## gaseous TiCl3(NH2), name: amidotrichlorotitanium
binary-encounter-Bethe (BEB) theory on G0W0 levels//ωB97X-D3(BJ) results
remark: not checked against measurements
maximum total electron ionization cross section σ_max: 16.4 Å²
electron energy at which the ionization cross section peaks: 72 eV

## gaseous Al(iBu)3, name: triisobutylaluminium (TIBA)
binary-encounter-Bethe (BEB) theory on Hartree-Fock orbitals with an ωB97M-V threshold results
remark: this method missed its lab check
maximum total electron ionization cross section σ_max: 35.5 Å²